Simulation summary

When monoclinic Hf0.5Zr0.5O2, space group P21/c, doped with beryllium (3.12% of cation sites) and containing 1.56% compensating oxygen vacancies (clamped to the polar phase's (001) plane at 0% biaxial strain, in its own lowest orientation, one quasi-random Zr16Hf15BeO63 cell) is calculated with r²SCAN+rVV10, the mean Be charge state from Bader partitioning, positive for electron loss is 1.76 e, the mean Hf charge state from Bader partitioning, positive for electron loss is 2.72 e, the mean Zr charge state from Bader partitioning, positive for electron loss is 2.68 e and the mean O charge state from Bader partitioning, positive for electron loss is -1.36 e.

When the reaction Hf(NMe2)4 → C8H23HfN4* + H* (by C-H scission; Hf(NMe2)4 = tetrakis(dimethylamido)hafnium) at a full inhibitor layer of benzenethiol (bound by PhSH → C6H5* + S* + ½ H2; 2.0 per nm²) on clean (110) facet of W (1.48 nm² cell) is calculated with optB88-vdW//r²SCAN+rVV10 (remark: not checked against measurements; a product has no bond to the surface, and might desorb), the energy of the adsorbed products relative to the separated reactants is -0.67 eV.

When interstitial Cu in monoclinic As2Se3 (P21/c) is calculated with r²SCAN+rVV10 with HSE06 band edges (remark: a lower state may be missing), the q_max (stable charge states) is 1 e and the lower limit of the stable charge states is -1 e.

When an O atom (bonded to 2 In, 1 Ga and 1 Zn; 3.67 Å from the defect) at an O vacancy holding one H (charge -1; as H on metal; the missing O was bonded to 2 In and 1 Zn; nearest metals In at 1.8 Å, In at 1.8 Å, Zn at 2.0 Å, Ga at 3.0 Å and Ga at 3.4 Å) in a-InGaZnO4 (cooling rate 3 K/ps) is calculated with LAK on r²SCAN geometries (remark: such values missed their lab check; a learned potential made the glass; metals trap two of the electrons, and in HSE06 such forms are almost never as stable as charge +1), the ¹⁷O C_Q is 2.77 MHz.

We ran transition-state theory on HSE06-D3(BJ)//r²SCAN+rVV10 on the reaction O-H* + Ru(PhEt)(Et-chd) → O-Ru(PhEt)(Et-chd·H)* (Ru(PhEt)(Et-chd) = (1-ethyl-1,4-cyclohexadiene)(ethylbenzene)ruthenium) at a full inhibitor layer of bis(dimethylamino)dimethylsilane (bound by SiMe2(NMe2)2 + H* → SiC4H12N* + C2H7N; 2.1 per nm²), less one molecule per cell, on amorphous SiO2 with 4.1×10¹⁴ OH/cm² (1.45 nm² cell, gas at 10 Pa) (remark: not checked against measurements; a spectator ligand has slipped on or left its metal; one patch of a glass that a learned potential made; the reference layer relaxed to a lower form; the slab has a lower form; with estimated vibrations) and found that its Arrhenius E_a of the reaction from the adsorbed state at 250 °C is 2.00 eV, its log10 of the surface reaction rate constant relative to the adsorbed state, k in s⁻¹, T = 250 °C is -6.3, its log10 of the reverse rate constant in s⁻¹ at 250 °C is 6.6 and its log10(forward TOF / s⁻¹) at 250 °C, without the back reaction is -11.4.

We ran r²SCAN+rVV10 on monoclinic HfO2, space group P21/c, doped with lead (6.25% of cation sites) and containing 3.12% compensating oxygen vacancies (stress-free, one quasi-random Hf30Pb2O62 cell) (remark: not checked against measurements) and found that its average ion-clamped dielectric constant ε_∞ is 4.73.

We ran RPBE on r²SCAN+rVV10 geometries on a shorted metal-ferroelectric-metal structure of Pca2_1 Hf0.5Zr0.5O2(001) with Mo(110) as top and bottom electrodes (8 cation planes thick, ordered alloy, bcc Mo strained to fit the film, abrupt single-domain model, polarization counted from cubic fluorite, with 1/6 O removed for each outermost cation at its top interface) (remark: not checked against measurements; such voltages were far off in lab checks, mostly with the wrong sign) and found that its built-in voltage V_bi (top minus bottom electron barrier, D = 0) is 0.06 V.

When H2 adsorbed on the Ni(111) surface is calculated with rev-vdW-DF2, the shortest H–Ni bond length between adsorbate and surface is 1.60 angstrom and the H–H bond length in the adsorbate is 0.88 angstrom.

When hydroxylated β-Ga2O3(010) (terminal OH: 5.8 nm⁻², bridging OH: 5.8 nm⁻²) after 5.8 OH → F substitutions per nm² (1.37 nm² cell) is calculated with r²SCAN+rVV10, the average Bader charge, before surface modification, on surface Ga atoms that receive 1 added F is 1.97 e, the mean QTAIM (Bader) atomic charge of surface Ga in the modified surface, 1 added F attached is 2.02 e, the mean d(Ga–O) of intact back bonds, pre-modification, surface Ga receiving 1 added F is 1.904 angstrom and the avg. Ga-O back bond length, modified surface, intact bonds, surface Ga with 1 added F is 1.897 angstrom.

We ran rev-vdW-DF2 on adsorbed WCl6 on clean TiN(100) (coverage 0.86 per nm², intact) (remark: at best metastable, as a reacted form is lower in r2SCAN+rVV10) and found that its shortest bond from adsorbate Cl to surface Ti is 2.51 angstrom.

We ran scalar-relativistic Hartree-Fock on an isolated Ne⁰–Os⁰ atom pair (lowest electronic state found, relative to the separate atoms) (remark: not checked against measurements; lacks spin-orbit coupling, which matters here) and found that its V(r = 2.6 Å) is 0.402 eV, its V(r = 2.8 Å) is 0.250 eV and its V(r = 3 Å) is 0.154 eV.

When an isolated Ar⁰–Fe⁰ atom pair (lowest electronic state found, relative to the separate atoms) is calculated with scalar-relativistic CCSD(T) (remark: not checked against measurements), the V(r = 0.5 Å) is 909.6 eV, the V(r = 0.6 Å) is 523.1 eV, the V(r = 0.7 Å) is 290.0 eV, the V(r = 0.8 Å) is 167.2 eV, the V(r = 0.9 Å) is 104.0 eV and the V(r = 1 Å) is 69.22 eV.

When CF3COOH adsorbed on β-Si3N4(0001) with 6.0 F and 6.0 NH per nm² (coverage 0.67 per nm², intact) is calculated with r²SCAN+rVV10, the substrate deformation energy E_def,sub is 0.05 eV, the E_def(adsorbate) is 0.01 eV, the interaction energy of the deformed adsorbate and surface is -0.70 eV and the E_ads,nl (nonlocal dispersion part of the adsorption energy) is -0.26 eV.

We ran r²SCAN+rVV10 on tetragonal (P4mm) PbZr0.5Ti0.5O3(001) sandwiched between short-circuited Cu(001) electrodes (17 cation planes thick, ending in (Zr,Ti)O2, ordered alloy, fcc Cu strained to fit the film, abrupt single-domain model, planes counted from the interface that the polarization points away from) (remark: not checked against measurements) and found that its N(E_F) in cation plane 13 is 0.00062 per eV per cation, its N(E_F) in cation plane 14 is 0.00025 per eV per cation, its N(E_F) in cation plane 15 is 0.013 per eV per cation, its N(E_F) in cation plane 16 is 0.015 per eV per cation and its N(E_F) in cation plane 17 is 0.27 per eV per cation.

When gaseous Mo(O)HCl⁺ (quartet, rearranged, cation of: chlorohydridooxomolybdenum) is calculated with ωB97X-D3(BJ), the ω_harm (mode 1 of 6, numbered by increasing wavenumber) is 111 1/cm, the ω_harm (mode 2 of 6, numbered by increasing wavenumber) is 482 1/cm, the ω_harm (mode 3 of 6, numbered by increasing wavenumber) is 487 1/cm, the ω_harm (mode 4 of 6, numbered by increasing wavenumber) is 645 1/cm, the ω_harm (mode 5 of 6, numbered by increasing wavenumber) is 848 1/cm and the ω_harm (mode 6 of 6, numbered by increasing wavenumber) is 3766 1/cm.

We ran PBEsol on r²SCAN+rVV10 geometries on a free-standing (001) slab of tetragonal (P42/nmc) HfO2 with 4 cation layers (indexed on a 3.6 × 3.6 × 5.2 Å cell, with 2 H2O taken up on each face per 25 Å² cell) (remark: not checked against measurements; the film left that phase as it relaxed, and what it became depends on the search; sensitive to the arrangement of H) and found that its absolute value of the vacuum-level discontinuity across the film is 0.00 eV.

When the gas-phase reaction GaMe2(iBu) → GaMe2 + iBu is calculated with a collision-limit estimate on ωB97M(2)//PBE0-D3(BJ) (remark: not checked against measurements), the upper bound on log10(k∞/s⁻¹) at 200 °C is -14.7, the upper bound on log10(k∞/s⁻¹) at 300 °C is -8.7 and the upper bound on log10(k∞/s⁻¹) at 400 °C is -4.5.

We ran PBE0-D3(BJ)//ωB97X-D3(BJ) on the gas-phase dissociative electron attachment e⁻ + Ga(NHMe)3 → Ga(NHMe)2⁻ + NHMe (remark: not checked against measurements) and found that its 0 K thermochemical threshold energy is 1.87 eV.

We ran ωB97M-V//ωB97X-D3(BJ) on gaseous MoCl3(PMe3) (name: trichloro(trimethylphosphine)molybdenum) (remark: a ground state's spin is unsure) and found that its multiplicity of the most stable spin state is 4.

We ran scalar-relativistic CCSD(T) on an isolated Mg⁰–P⁰ atom pair (lowest electronic state found, spin-unrestricted) (remark: unlike r2SCAN's) and found that its difference between the numbers of majority- and minority-spin electrons at 0.15 Å is 1.

We ran HSE on gallium on the tin site in cassiterite (SnO2) (with the pure elements as reservoirs) (remark: not checked against measurements) and found that its defect formation enthalpy with the Fermi energy at midgap is 1.44 eV, its most stable charge state with the Fermi level at midgap is -1 e, its charge-state +1 formation energy (E_F at the VB maximum) is 1.68 eV, its charge-state 0 formation energy (E_F at the VB maximum) is 2.17 eV and its charge-state -1 formation energy (E_F at the VB maximum) is 2.87 eV.

When gaseous SiF2(NCO) (name: difluoro(isocyanato)silicon) is calculated with binary-encounter-Bethe (BEB) theory on Hartree-Fock orbitals with an ωB97M-V threshold (remark: not checked against measurements), the total electron-impact ionization cross section Q_ion(10 eV) is 0.0242 Å², the total electron-impact ionization cross section Q_ion(12 eV) is 0.169 Å², the total electron-impact ionization cross section Q_ion(15 eV) is 0.516 Å², the total electron-impact ionization cross section Q_ion(20 eV) is 1.40 Å², the total electron-impact ionization cross section Q_ion(30 eV) is 3.86 Å² and the total electron-impact ionization cross section Q_ion(50 eV) is 6.49 Å².

We ran GGA-PBEsol on La-doped ferroelectric orthorhombic ZrO2 (Pca2_1) with 12.5% of the cations substituted, the dopants clustered on neighboring sites and charge-compensating vacancies on 3.12% of the O sites (stress-free, Zr28La4O62 cell, single domain, axis 1 the long one and 3 along the polarization as counted from fluorite) (remark: not checked against measurements; the polar phase is strongly distorted) and found that its C11 is 285 GPa, its C22 is 355 GPa, its C33 is 356 GPa, its C23 is 131 GPa, its C13 is 99 GPa and its C12 is 120 GPa.

We ran r²SCAN on r²SCAN+rVV10 geometries on a free-standing (01-11) film of 6 cation layers cut from hexagonal (P-3m1) La2O3 (indexed on a 3.9 × 3.9 × 6.1 Å cell, 2×1 cell, with 1 H2O taken up on each face per 55 Å² cell) (remark: not checked against measurements; sensitive to the arrangement of H) and found that its absolute value of the vacuum-level discontinuity across the film is 0.00 eV.